{"compound": "α-cristobalite SiO₂(101) surface with 4.9 single silanol groups/nm²", "system": "reaction O-AlMe(OH)* + H2O → O-Al(OH)2* + CH4 (co-reactant's ligand exchange; following O-H* + AlMe3 → O-AlMe2* + CH4 and then O-AlMe2* + H2O → O-AlMe(OH)* + CH4; the grafted Al is bonded to one O and one OH of the surface), simulation cell of area 1.63 nm²", "method": "transition-state theory on HSE06-D3(BJ)//r2SCAN+rVV10 with a CCSD(T) cluster correction", "remark": "r2SCAN+rVV10 missed its lab check on barriers", "base-10 logarithm of the forward reaction rate (s⁻¹ per vacant site) for the gaseous reactant at 1 Torr and 200 °C": -3.4, "base-10 logarithm of the forward reaction rate (s⁻¹ per vacant site) for the gaseous reactant at 1 Torr and 300 °C": -2.6, "base-10 logarithm of the forward reaction rate (s⁻¹ per vacant site) for the gaseous reactant at 1 Torr and 400 °C": -2.0, "base-10 log of the elementary-step rate constant, in s⁻¹, from the adsorbed initial state at 100 °C": -6.3, "base-10 log of the elementary-step rate constant, in s⁻¹, from the adsorbed initial state at 200 °C": -2.3, "base-10 log of the elementary-step rate constant, in s⁻¹, from the adsorbed initial state at 300 °C": 0.3}